Computed values

We ran r2SCAN on hafnium-site germanium in HfZrO4 in Pc, No. 7 (total magnetic moment 1 μB for q = +1 and 0 μB for q = 0) (remark: the host also self-traps holes; from an extrapolated curve; such barriers missed their lab check, and real ones can be far lower) and found that its classical hole capture barrier at charge 0 from the configuration coordinate diagram is 0.23 eV and its hole capture barrier from Marcus theory (initial charge state 0) is 0.25 eV.